Computed values

r2SCAN gives Hf1 Mo1 in Fd-3m a heat of formation of 0.11 eV per atom. r2SCAN predicts that H1 Si36 W18 in Pmm2 (NSP calculation) has a heat of formation of -0.28 eV per atom. r2SCAN+rVV10 predicts that Mo1 Rb2 S4 in Pnma has a heat of formation of -1.14 eV per atom. r2SCAN+rVV10 gives Co2 H1 Sb2 Ti2 in P-42m (NSP calculation) a heat of formation of -0.45 eV per atom. r2SCAN predicts that Fe11 Si1 Y1 in Pmma has a heat of formation of -0.12 eV per atom. vdW-DF-cx predicts that Cu7 In3 Pd8 in Cmmm has a heat of formation of -0.28 eV per atom. r2SCAN gives Cu2 P3 Ti2 in P6₃/mmc a heat of formation of -0.79 eV per atom. r2SCAN predicts that C2 N3 Ti4 V1 in R-3m has a heat of formation of -1.49 eV per atom. r2SCAN+rVV10 predicts that K4 O5 S1 in Cmc2₁ has a heat of formation of -1.79 eV per atom. r2SCAN+rVV10 predicts that As2 Ga1 In2 Li1 Te2 in P-4m2 has a heat of formation of -0.54 eV per atom. r2SCAN+rVV10 gives In11 P8 Te4 in P-42m a heat of formation of -0.34 eV per atom. r2SCAN+rVV10 gives Ca2 Cl14 O4 U3 in P-1 a heat of formation of -2.38 eV per atom. r2SCAN predicts that Ba3 Ca1 Mg1 N6 Si2 in Fdd2 has a heat of formation of -1.18 eV per atom. r2SCAN gives F1 Li3 S1 in Pm-3m a heat of formation of -2.09 eV per atom. r2SCAN gives As2 Cd3 Ge1 S2 in I-4m2 a heat of formation of -0.47 eV per atom. r2SCAN+rVV10 gives Al1 Ba1 Pt1 in R-3m a heat of formation of -0.72 eV per atom. r2SCAN+rVV10 gives ThPtPb in F-43m a heat of formation of -1.00 eV per atom. r2SCAN predicts that Fe3 Ga2 in R-3m has a heat of formation of -0.07 eV per atom. r2SCAN+rVV10 predicts that Cu1 Te3 Y4 in Pm-3m has a heat of formation of -1.12 eV per atom. PBEsol gives NaNiV3O9 in Ama2 a heat of formation of -2.08 eV per atom. r2SCAN+rVV10 gives Pt2 Rh1 in I4/mmm a heat of formation of -0.03 eV per atom. r2SCAN gives Ge1 In1 O3 in P-31m a heat of formation of -1.66 eV per atom. r2SCAN+rVV10 gives Hf1 Se12 Tc1 Ti1 Zr3 in P1 a heat of formation of -1.30 eV per atom. revTPSS predicts that Ag4 Ga1 Pt4 in C2/m has a heat of formation of -0.16 eV per atom. r2SCAN+rVV10 predicts that C1 K1 N1 S1 in Pbcm has a heat of formation of -0.54 eV per atom. In experiments on it, the formation enthalpy is -48.62 kcal/mol (298 K, thiocyanate). r2SCAN predicts that Al1 Cu2 S3 in Cc has a heat of formation of -0.75 eV per atom. r2SCAN+rVV10 gives Ag1 In1 Mn2 Te4 in I-42m a heat of formation of -0.43 eV per atom. r2SCAN+rVV10 predicts that Na3 Si16 W10 in I4/mmm has a heat of formation of -0.20 eV per atom. r2SCAN gives Sc2 Te3 in Fddd a heat of formation of -1.44 eV per atom. r2SCAN gives B3 Fe1 in P-6m2 a heat of formation of -0.07 eV per atom. r2SCAN gives MgHfO3 in Pnma a heat of formation of -3.36 eV per atom. r2SCAN+rVV10 predicts that Bi4 Ir1 Mn1 in P2₁2₁2 has a heat of formation of 0.01 eV per atom.